Simulation summary

HSE06 ΔSCF on r²SCAN+rVV10 geometries run on clean α-Al₂O₃(0001) slab, C atom (bonded to 3 H and Si; one of 3 alike) of intact adsorbed SiMe3(NMe2), coverage 0.73 × 10¹⁴ cm⁻² (remark: not checked against measurements) finished: C 1s binding energy shift vs. C bound to 3 H and Si in gas-phase DMATMS = -0.27 eV
ωB97M-V/C-PCM//B3LYP-D4 run on aqueous cleavage of the Al-O bond of [Al(OH)3-OSi(OH)3]⁻ (a cluster model of a silicate of Al) by HF with H3O⁺, 1 M pre-complexed etchant, +3 explicit H2O, new metal-ligand bond forms first (remark: this method missed its lab check; the metal has fewer neighbors than in many solids, so may react far more easily than its film; the metal may hold too few waters; ωB97M-V's barriers on metals are below measured ones; forms with a further bridge, which can be much lower, were left out) finished: Δ‡G at 25 °C (greatest increase from the reactants or any preceding local minimum) = 40.6 kJ mol⁻¹, log10 of the pseudo-first-order Eyring rate constant per bond in s⁻¹ at 25 °C and 1 mol/L preassociated etchant = 5.7
a collision-limit estimate on PBE0-D3(BJ) run on gas-phase reaction Al(CH2Ph)Cl2 → AlCl2 + CH2Ph (remark: not checked against measurements) finished: upper limit of log10 k∞ (k∞ in s⁻¹) at 200 °C = -11.5, upper limit of log10 k∞ (k∞ in s⁻¹) at 300 °C = -6.1, upper limit of log10 k∞ (k∞ in s⁻¹) at 400 °C = -2.3
r²SCAN+rVV10 run on chlorinated m-HfO₂(1̄11) with 9.2 Cl/nm², top Hf atom (originally bonded to 4 O and 3 Cl) carrying 2 dmae (the surface has 2 Cl fewer; dmae = 2-dimethylaminoethoxide), 1.31 nm² surface cell (remark: includes the strain of a crowded layer) finished: Bader charge of the Hf atom = 2.59 e, total net charge on the ligands (Bader) = -1.14 e, displacement of the Hf atom away from the surface = 2.73 Å, shortest Hf–surface bond length = 2.09 Å, number of bonds anchoring the hafnium atom to the surface that remain = 2
r²SCAN+rVV10 run on initially bare anatase TiO2(101), after replacing 1.7 O per nm² by S, 1.16 nm² surface cell finished: mean net atomic charge (Bader) of added S with 2 Ti neighbours = -0.85 e, average S–Ti distance for added S with 2 bonded Ti neighbours = 2.307 Å
rev-vdW-DF2 run on the reaction Ti(CH3)(NH3)Cl3* → Ti(NH3)Cl3* + CH3* on N/Ti-terminated TiN(100) finished: titanium-carbon distance in the activated complex (bond being broken) = 3.63 Å, absolute value of the transition-state imaginary frequency, frozen slab = 242 cm-1, q_Bader(ads) at the TS = -0.85 e, zero-point energy correction to the forward activation energy = -0.04 eV
r2SCAN meta-GGA run on As-doped Si₃Ge (P-4m2, 2.08% of Ge sites substituted, 2.5×10²⁰ cm⁻³), chemically ordered alloy, periodic neutral impurities, r2SCAN lattice of the undoped host, spin-orbit coupling neglected (remark: not checked against measurements; the sampled k-points may miss some valleys) finished: height of the Fermi level above the conduction band bottom in the undoped crystal with the same free-electron density and a uniform neutralising background = 0.252 eV
r2SCAN meta-GGA run on amorphous indium gallium zinc oxide with an atomic ratio of In:Ga:Zn = 1:1:2, O atom (neighbours Ga at 1.88 Å (which has 4 O), In at 2.05 Å (5 O), In at 2.18 Å (4 O); 2.8 Å from the defect) at an O vacancy (charge +1; the missing O was bonded to 3 In and 1 Zn; nearest metals Zn at 1.9 Å, In at 2.1 Å, In at 2.4 Å, In at 2.7 Å and Zn at 3.6 Å) (remark: not checked against measurements; a learned potential made the glass; it may ionize in a larger cell; this form is never the stable one in HSE06) finished: Fermi contact coupling A_iso of ¹⁷O = -118 MHz, principal ¹⁷O hyperfine coupling constant of smallest magnitude = -108 MHz, ¹⁷O hyperfine coupling A_yy (intermediate-magnitude principal value) = -109 MHz, largest-magnitude principal value of the ¹⁷O hyperfine tensor = -137 MHz
r²SCAN+rVV10 run on methylated silica glass (SiCOH) with three Si atoms for every two methyl groups (simulation cell Si₂₇C₁₈O₄₅H₅₄), one Xe atom, TS geometry at one supercell's bottleneck, centred 1.74 Å from the nearest atom of the empty host, with a closest Xe–H contact of 2.88 Å (remark: the glass is a bond-switching model; the top is approximate, as no saddle converged) finished: highest harmonic frequency of the guest (host atoms fixed) = 70 cm-1, 2nd highest harmonic vibrational wavenumber of the guest in the rigid glass = 60 cm-1
binary-encounter-Bethe (BEB) theory on Hartree-Fock orbitals with an ωB97M-V threshold run on gaseous Sn(O2CH)2, name: bis(formato)tin (remark: not checked against measurements) finished: total electron ionization cross section at 70 eV = 11.6 Å², total electron ionization cross section at 100 eV = 11.8 Å², total electron ionization cross section at 200 eV = 9.96 Å², total electron ionization cross section at 500 eV = 6.15 Å², total electron ionization cross section at 1000 eV = 3.81 Å²
HSE06 hybrid DFT run on cubic diamond (carbon), substitutional copper, charge state -1, 2 unpaired electrons (remark: rough, as its spin state depends on the k-points) finished: nearest-neighbor Cu–C distance = 1.75 Å, Cu–C stretching force constant for the nearest C atom = 25.7 eV/Å², distance from Cu to each of its 2nd to 4th closest C neighbours = 1.78 Å, k_stretch(Cu–C) for the 2nd–4th closest C atoms to Cu = 20.3 eV/Å²
rev-vdW-DF2 run on dissociation of adsorbed CH₃CH₂CH₃ into adsorbed CH₃CH₂CH₂ and H on Ru(101̄1) finished: carbon-hydrogen distance in the activated complex (bond being broken) = 1.55 Å, absolute value of the transition-state imaginary frequency, frozen slab = 875 cm-1, q_Bader(ads) at the TS = -0.12 e, zero-point energy correction to the forward activation energy = -0.13 eV
r²SCAN on r²SCAN+rVV10 geometries run on Si₄₄O₆₆ model of amorphous SiOₓ with x = 1.5, reaction Si-Si + NH3 → Si-NH2 + H-Si of one molecule with one Si-Si bond, attack at Si bearing 2 O and 2 Si, leaving Si bearing 2 O and 2 Si at 102°, 111° and 117° to the reacting bond, one 2.42 Å bond chosen for low transition-state energy (remark: the same calculation in r2SCAN+rVV10 missed its lab check on reaction energies; the glass is a bond-switching model) finished: ΔE_rxn (vs. free molecule + empty glass, negative = favourable) = -1.02 eV
r²SCAN+rVV10 run on clean W(110), reaction PC4H11O3* → PC4H10O2* + HO* at a full inhibitor layer of butylphosphonic acid (bound by BuPO3H2 → PC4H10O3* + ½ H2; 5.4 per nm²), 1.48 nm² supercell (remark: this method missed its lab check on layers' densities and losses; other bonds change too; the initial surface has a lower form; the products may lie far above their lowest places) finished: reaction energy before product desorption = -0.06 eV
RPBE//rev-vdW-DF2 run on Al-terminated γ-TiAl(110) surface with adsorbed Al(CH₃CH(CH₂)CH₃)I2 (remark: the same calculation in rev-vdW-DF2 missed its lab check; some starts fell apart, so it may be short-lived) finished: binding energy to the surface (negative if bound) = -0.84 eV, formation energy (reference phases: Al(s), CH₄(g), HI(g), H₂(g)) = 0.39 eV
rev-vdW-DF2 run on CO₂ adsorbed on the Al-terminated RuAl(100) surface (remark: this method missed its lab check on binding energies) finished: adsorption Gibbs free energy ΔG_ads(T, p) at T = 200 °C and p = 10 Pa, harmonic approximation = -0.46 eV, adsorption Gibbs free energy ΔG_ads(T, p) at T = 300 °C and p = 10 Pa, harmonic approximation = -0.20 eV, adsorption Gibbs free energy ΔG_ads(T, p) at T = 400 °C and p = 10 Pa, harmonic approximation = 0.05 eV
B2GP-PLYP-D3(BJ)//ωB97X-D3(BJ) run on gas-phase dissociation YH(vinyl)2 → Y(vinyl)2 + H (remark: not checked against measurements) finished: bond strength (BDE, 0 K) = 3.02 eV
rev-vdW-DF2 with HSE06 band edges run on 3C-gallium phosphide, interstitial sodium atom, chemical potentials referenced to the elemental phases (remark: a lower state may be missing; not checked against measurements) finished: energy of defect formation with the Fermi level at the gap centre = 1.45 eV, stable charge state q at midgap E_F = 1 e
ωB97M-V//r²SCAN+rVV10 with a CCSD(T) cluster correction run on amorphous SiO₂ (4.1 OH/nm²), etch step (*O)2SiF(OH) + HCl(g) → (*O)2SiClF + H2O(g) (HCl replacing OH), four-coordinate silicon site, initial bond distances 1.59 Å to fluorine and 1.59, 1.61 and 1.63 Å to oxygen, 1.45 nm² cell (remark: r2SCAN+rVV10 missed its lab check on barriers; one patch of a glass that a learned potential made; one site of one small amorphous model; the reference surface relaxed to a lower form; the surface is metastable, as it has a lower form) finished: E_a from the adsorbed state = 0.96 eV, apparent activation barrier relative to the separated reactants = 0.66 eV, E_TS − E_products(ads) = 0.84 eV, overall barrier height with desorption, max(E_j − E_i) for state j after state i = 0.96 eV
optB88-vdW//rev-vdW-DF2 run on the reaction Ti(N(CH3)2)2* → Ti(CH3NCH2)(N(CH3)2)* + H* on Si-terminated C54-TiSi2(111) (remark: this method puts whole depositions too far uphill) finished: reaction energy E_rxn, non-interacting separate adsorbates = 0.38 eV
HSE06-D3(BJ)//r²SCAN+rVV10 run on (110) surface of silicon with every outermost atom terminated by a single fluorine atom, etch step (*Si)(*SiF)2SiF + H(g) → (*SiF)2SiHF + *Si• (H• breaking the Si-Si back bond), 1.25 nm² surface cell (remark: not checked against measurements) finished: energy change on forming the product from the separated reactants = -0.85 eV
r²SCAN+rVV10//rev-vdW-DF2 run on adsorbed Si₃H₈ on the silicon-terminated (210) surface of HfSi (indexed with b < c < a) (remark: the same calculation in rev-vdW-DF2 missed its lab check; an adsorbate has partly split) finished: binding energy to the surface (negative if bound) = -2.62 eV, E_f (vs. SiH₄(g), H₂(g)) = -2.43 eV
r²SCAN+rVV10 run on SiMe3Cl adsorbed on β-Si3N4(0001) with 6.0 NH2 and 6.0 NH per nm², coverage 0.67 × 10¹⁴ cm⁻², molecular state finished: net Bader charge of the adsorbate = 0.00 e, change in vacuum level on adsorption = -0.11 eV
HSE06 ΔSCF on r²SCAN geometries run on amorphous In-Ga-Zn oxide (In:Ga:Zn = 1:3:6), O atom (neighbours Ga at 1.86 Å (which has 4 O), Ga at 1.98 Å (4 O), Zn at 2.06 Å (4 O), Zn at 2.08 Å (4 O); 3.01 Å from the defect) at an O vacancy (charge 0; the missing O was bonded to 2 Ga and 1 Zn; nearest metals Ga at 1.3 Å, Ga at 1.7 Å, Zn at 2.3 Å, Ga at 3.1 Å and Zn at 3.1 Å) (remark: not checked against measurements; a learned potential made the glass) finished: ΔBE(O 1s) relative to the O mean in the defect-free film = 1.32 eV